DFT results

With DFT-r2SCAN, we obtain for a Ti atom (bonded to 4 N at 2.05 to 2.13 Å and 2 O at 2.14 to 2.21 Å; bonded to the added N; in the electrode's outer plane that the polarization points towards) at interstitial N (1.5 Å outside the electrode's outer plane that the polarization points towards) in a stack of orthorhombic Hf0.5Zr0.5O2 between TiN(111) electrodes with 5.6 more O per nm² (remark: one small model of the interface; the oxide has a head-to-head domain wall; includes a wider rearrangement of the stack) a Bader charge of Ti (ground state) of 1.78 e.

Calculations on a surface Ti atom (bonded to 5 O and H; 1.7 Å below the adsorbate-free surface's top heavy atom) beside intact adsorbed trisilylamine on hydroxylated anatase TiO₂(001) surface (4.7 terminal OH/nm²) (θ = 0.78 nm⁻²) with r²SCAN on r²SCAN+rVV10 geometries (remark: the real surface's full reconstruction is left out) yield a Bader charge of Ti (ground state) of 2.29 e and a Bader charge of Ti (with the core hole, counting its charge) of 2.06 e.

With DFT-r2SCAN, we obtain for an Ti atom dissolved interstitially in amorphous Hf₄₁Si₁₁N₄₈ (inserted into the largest voids, then relaxed, average over sites) (remark: a learned potential made the glass) a Bader charge of Ti (at the easiest hop's saddle) of 1.38 e, a Bader volume of Ti (at the easiest hop's saddle) of 11.1 Å³, a magnetic moment of Ti (at the easiest hop's saddle) of 0.3 μB and a distance from Ti to its nearest atom (at the easiest hop's saddle) of 1.97 Å.

Calculations on a Ti atom (in I3Ti; bonded to 3 I, and to 2 O of the surface) of reacted TiI4 (split into I3Ti (on Hf and O) and I (on Hf)) on bare monoclinic HfO2(-111) (coverage 0.76 per nm²) with r²SCAN on r²SCAN+rVV10 geometries (remark: other products may be lower) yield a Bader charge of Ti (ground state) of 1.96 e.

Calculations on a C–Ti defect pair (C_Si–Ti_Si) in 4H-silicon carbide (4H polytype, charge 0, on the Si site with 4 C at 1.88 to 1.89 Å, atom: Ti with 4 C at 1.99 to 2.04 Å, part of the defect) with DFT-r2SCAN yield a Bader charge of Ti (ground state) of 1.76 e.

Calculations on an Ti atom dissolved interstitially in amorphous Al₂O₃ (charge state 0, averaged over cells) with DFT-r2SCAN (remark: a learned potential made the glass) yield a Bader charge of Ti (at the transition state of migration) of 1.16 e, a net spin moment (at the transition state of migration) of 2 μB, a distance from Ti to its nearest atom (at the transition state of migration) of 2.06 Å and a strain energy of the glass (at the transition state of migration) of 8.01 eV.